DFT results

* Y$_{3}$Al$_{3}$In$_{2}$N$_{8}$ (#10), fixed Y$_{3}$Sc$_{3}$In$_{2}$N$_{8}$ cell: LAK computed lowest direct bandgap 2.351 eV
* Ti$_{4}$TaCu$_{5}$ (#123): PET-OMat-S (machine-learned potential) (remark: without LO-TO splitting) highest Γ-point phonon frequency 222 1/cm
* Ga4Al3P4As3 (Imm2): DFT-r2SCAN direction-averaged hole mass m$_{h}$ (harmonic mean) 0.283 m₀, G$_{H}$ 51.02 GPa, E$_{VRH}$ 126.8 GPa, Hill-averaged Poisson ratio 0.243, empirical-model Hv 7.705 GPa
* Mg$_{2}$CdGeS$_{4}$ (#8), +1% equibiaxial strain in (001): DFT (LDA) DOS near E$_{F}$ (about ±0.2 eV) 0.029 states/eV per atom
* MnZnSc$_{4}$Se$_{8}$ (#216): DFT-r2SCAN magnetization M 0.36 Bohr magnetons per atom
* InPS$_{3}$ (#71): DFT-PBEsol ΔH$_{f}$ -0.27 eV atom⁻¹
* Fe$_{2}$Co$_{2}$Pd$_{3}$ (#160): DFT-HSE06 DOS near E$_{F}$ (about ±0.2 eV) 0.406 states/eV per atom, spin polarisation near the Fermi level -44.71 %, max. atomic spin moment m$_{s}$ 3.381 μB
* Fe5Co4Ni (P4/m), +1.5% shear strain between [100] and [001]: DFT-PBEsol DOS near E$_{F}$ (about ±0.2 eV) 0.981 states/eV per atom, spin polarisation near the Fermi level -69.73 %, max. atomic spin moment m$_{s}$ 2.688 μB, strain energy 1.098 meV per atom, shear stress τ 2.136 GPa
* Cs2PbHgCl6 (Fm-3m): DFT-r2SCAN mean atomic volume 33.1 Å^3/atom
* C20H28S4 (P-1): DD-PBE0 computed lowest direct bandgap 3.664 eV
* CaAu$_{2}$GeS$_{2}$Se$_{2}$ (#5): rev-vdW-DF2 direction-averaged hole mass m$_{h}$ (harmonic mean) 0.614 m₀
* Rh$_{4}$NiCu$_{5}$ (#156): DFT-PBEsol a 2.607 Å, lattice parameter c 21.01 Å, density ρ 10.59 g/cc, average nearest-neighbour interatomic distance 2.549 Å, shortest Rh–X distance (X in the first shell) 2.537 Å, distance from Rh to its farthest first-shell neighbor 2.655 Å